clean W(110), Cl atom (bonded to 3 W of the surface; one of 2 alike) of the adsorbed product of the step MoO2Cl* → MoO2* + Cl* (earlier: MoO2Cl2 dissociates at its bond to Cl), coverage 0.88 per nm²; RPBE ΔSCF on r²SCAN+rVV10 geometries (remark: its lab check passed, but had no case like this; the product may have lower forms); Cl 2p3/2 XPS peak position on a Fermi-referenced binding-energy scale calibrated with one measured line 199.66 eV
amorphous In-Ga-Zn-O (In:Ga:Zn = 1:4:1), Ga atom (bonded to 4 O at 1.80 to 1.88 Å), defect-free, quenched sample 1; r²SCAN with semicore states (remark: such values missed their lab check; a learned potential made the glass); ⁷¹Ga quadrupolar coupling constant C_Q -19.3 MHz
formation of gas-phase Al2I6 from crystalline Al2I6, molecular crystal, space group P21/c, 2 formula units per primitive cell; rev-vdW-DF2 (remark: this method missed its lab check on differences between like compounds; this functional's sublimation energies depend on the pseudopotentials); sublimation energy excluding zero-point and thermal contributions 126.4 kJ mol⁻¹; solid-to-gas enthalpy change at 298 K 121.5 kJ mol⁻¹; ΔE (crystal → unrelaxed gas-phase molecules) 127.4 kJ mol⁻¹; conformational energy change from the in-crystal to the relaxed gas-phase geometry -1.0 kJ mol⁻¹
Σ43 (335)[1-10] symmetric tilt grain boundary in fcc Cu; r²SCAN; minimum Cu-Cu distance 2.37 Å
the reaction Al(C2H5)Cl* → Al(C2H5)* + Cl* on Al/Co-terminated CoAl(110); rev-vdW-DF2 (remark: this method puts whole depositions too far uphill); reaction energy at infinite separation of the adsorbed species -0.24 eV
cyclo[CH2CH2CH2CHCH]* on Si-terminated TaSi2(10-12); rev-vdW-DF2 (remark: this method missed its lab check on binding energies); harmonic Gibbs free energy of adsorption at 10 Pa and 200 °C 0.33 eV; harmonic Gibbs free energy of adsorption at 10 Pa and 300 °C 0.61 eV; harmonic Gibbs free energy of adsorption at 10 Pa and 400 °C 0.89 eV
hydroxylated monoclinic HfO2(-111), with 2.3 terminal OH and 2.3 bridging OH per nm², C atom (bonded to 2 H and 2 C) of intact adsorbed Si(nPr)(OMe)3, coverage 0.76 per nm²; r²SCAN ΔSCF on r²SCAN+rVV10 geometries (remark: its lab check passed, but had no case like this); binding energy Eb of the carbon 1s level with respect to the vacuum level of the surface without adsorbates (calibrated to one measured line) 289.33 eV
bilayer of α-In2Se3 (fourfold side down) on α-In2Se3 (fourfold side up) midway between AcBbA BcCaB and AcBbA CaAbC stacking, at +2% biaxial strain, sites lettered from the bottom, anions in capitals; HSE06-D3(BJ) on r²SCAN+rVV10 geometries (remark: not checked against measurements; a layer's own planes slip at some shifts, so it may keep its form only by symmetry; sensitive to the layer spacing, which this method didn't relax); interlayer sliding energy measured from the AcBbA BcCaB registry 35.21 meV per unit cell
Ni(CH3N(CH3)CHCH(CH3)O)(dmap) adsorbed on Si-terminated NiSi2(111), dmap: 1-dimethylamino-2-propoxide; rev-vdW-DF2; internal Ni-N bond length of the adsorbate 2.10 Å; longest C-N bond length in the adsorbate 1.51 Å; internal Ni-C bond length of the adsorbate 2.02 Å
clean TiN(100), surface Ti atom (bonded to H and 5 N; 0.1 Å above the adsorbate-free surface's top heavy atom) beside reacted EtCOOH (split into C3H5O2 (on Ti) and H (on Ti)), coverage 0.86 per nm²; PBEsol ΔSCF on r²SCAN+rVV10 geometries (remark: its lab check passed, but had no case like this; its calibration, in a metal, may not carry over; other products may be lower); Ti 2p3/2 XPS peak position on a Fermi-referenced binding-energy scale calibrated with one measured line 454.90 eV
gas-phase dissociative electron attachment e⁻ + SiMe(NC4H8) → SiMe⁻ + NC4H8, ligand: pyrrolidino; B2GP-PLYP-D3(BJ)//ωB97X-D3(BJ) (remark: not checked against measurements); reaction threshold energy from thermochemistry at 0 K 3.25 eV
Rh(CH2CHCCH2)Cp adsorbed on Rh(211); rev-vdW-DF2; net charge of the adsorbed species by Bader analysis -0.36 e; work function change upon adsorption at one adsorbate per 1.78 nm² -0.69 eV; highest harmonic wavenumber of the adsorbate 3116 cm^-1
clean InN(0001)-(2×2) with In adatoms, reaction H2O(g) → OH* + H* (dissociative adsorption; OH goes to the In rest atom and H to the In adatom) at an adatom and the nearest rest atom (bare In and bare In), 1.30 nm² cell; transition-state theory on RPBE//r²SCAN+rVV10 (remark: r2SCAN+rVV10 missed its lab check on barriers; its electronic state is in doubt); lg(r/s⁻¹) per free surface site, gas → TS, 1 Torr, 400 °C -0.7; lg(r/s⁻¹) per free surface site, gas → TS, 1 Torr, 550 °C -0.1; lg(r/s⁻¹) per free surface site, gas → TS, 1 Torr, 700 °C 0.3
lone Cr adatom on a suspended h-BN sheet, one layer thick, with a tetravacancy of one N and its three neighbours, its 6 edge atoms replaced by O, where it lands, in a periodic sheet of 68 atoms; r²SCAN+rVV10; HOMO level, with the atom-side vacuum level as zero -3.00 eV; absolute LUMO level on the vacuum scale, atom side -1.35 eV
gas-phase reaction HCl + Si(OSiH3)3 → H + SiCl(OSiH3)3, second reactant: a molecular model of an E′ centre, which is a threefold Si with an unpaired electron; surface modeled: silica; PW6B95-D3(BJ)//ωB97X-D3(BJ) (remark: not checked against measurements); heat of reaction ΔH at 298 K -66.5 kJ mol⁻¹
gas-phase reaction ZrCp2(NEt2)2 → ZrCp2(NEt2) + NEt2; r²SCAN-D4//PBE0-D3(BJ) (remark: not checked against measurements); DH_298 (bond dissociation enthalpy) 255.7 kJ mol⁻¹
non-crystalline InGaZnO4, Ga atom (bonded to 4 O; 3.48 Å from the defect) at interstitial H (charge -1; as H on metal; nearest metals In at 1.9 Å, In at 2.2 Å, Ga at 2.6 Å, Ga at 2.6 Å and Zn at 2.8 Å); r²SCAN (remark: such values missed their lab check; a learned potential made the glass; usually not the lowest form at this charge); ⁷¹Ga quadrupolar coupling constant C_Q 15.2 MHz; η (EFG) 0.25
polar orthorhombic (Pca21) ZrO2 with La on 6.25% of the cation sites, Ce on 3.12% of the cation sites and compensating vacancies on 1.56% of the O sites, stress-free, one quasi-random Zr29La2CeO63 cell, uniform polarization reversal with oxygen crossing the cation planes, through Pbcm; LDA (remark: not checked against measurements); ferroelectric switching barrier 122.5 meV per formula unit; total energy change on polarization reversal with the dopant configuration frozen -0.5 meV per formula unit; Psp (half the switching charge along c) 69.3 μC cm⁻²
amorphous In-Ga-Zn-O (In:Ga:Zn = 1:3:2), O atom (of a hydroxyl; neighbours Ga at 1.89 Å (which has 5 O), Ga at 1.94 Å (5 O); H at 0.987 Å; 0.99 Å from the defect) at an O vacancy holding two H (charge +2; as one H on metal and a hydroxyl; the missing O was bonded to 1 Ga and 3 Zn; nearest metals Ga at 1.7 Å, Zn at 2.1 Å, Zn at 2.2 Å, Zn at 2.7 Å and Ga at 3.0 Å); LAK on r²SCAN geometries (remark: such values missed their lab check; a learned potential made the glass; includes a lasting rearrangement of the glass); ¹⁷O quadrupole coupling constant (C_Q) 7.60 MHz; η (EFG) 0.54
Cu2O [Pn-3m], As on Cu's site; r²SCAN (remark: the spin is unsure); number of singly occupied orbitals in the +1 charge state 1; number of singly occupied orbitals in the 0 charge state 2; number of singly occupied orbitals in the -1 charge state 1; number of singly occupied orbitals in the -2 charge state 0.0; μ_As in the PAW sphere at defect charge state q = +1 0.21 μ_B; μ_As in the PAW sphere at defect charge state q = 0 0.41 μ_B
AlH3(N(CH3)3)(ads) on Ir(111); r²SCAN+rVV10//rev-vdW-DF2 (remark: the same calculation in rev-vdW-DF2 missed its lab check); E_ads (negative if bound) -5.29 eV; ΔEf [Al(s), CH4(g), NH3(g), H2(g) reference] -2.36 eV
the reaction SiF2I2* → SiF2I* + I* on Si-terminated tetragonal WSi2(112); harmonic transition-state theory on optB88-vdW//rev-vdW-DF2 (remark: the same calculation in rev-vdW-DF2 missed its lab check on barriers); log10 of the forward rate constant in s⁻¹ at 200 °C 10.6; log10 of the forward rate constant in s⁻¹ at 300 °C 10.9; log10 of the forward rate constant in s⁻¹ at 400 °C 11.2; common logarithm of the rate constant of the back reaction in s⁻¹ per site, at 300 °C and unit coverages -2.3; log10 of the reaction probability per incident gas molecule at 300 °C -0.8
gas-phase reaction TaCpCl4 → TaCpCl3 + Cl; a collision-limit estimate on ωB97M-V//PBE0-D3(BJ) (remark: not checked against measurements); upper-limit estimate of log10(k∞ / s⁻¹) at T = 200 °C -16.7; upper-limit estimate of log10(k∞ / s⁻¹) at T = 300 °C -10.6; upper-limit estimate of log10(k∞ / s⁻¹) at T = 400 °C -6.3
reaction AlH(CH3)2* + ScCl3* → AlH(CH3)2Cl* + ScCl2* on the Al/Sc-terminated Al3Sc(111) surface; harmonic transition-state theory on rev-vdW-DF2 (remark: this method missed its lab check on barriers; the saddle has no imaginary mode on a rigid slab); log10 of the forward rate constant in s⁻¹ at 200 °C, per site at unit coverages 0.8; log10 of the forward rate constant in s⁻¹ at 300 °C, per site at unit coverages 3.0; log10 of the forward rate constant in s⁻¹ at 400 °C, per site at unit coverages 4.6; common logarithm of the rate constant of the back reaction in s⁻¹ per site, at 300 °C and unit coverages 9.5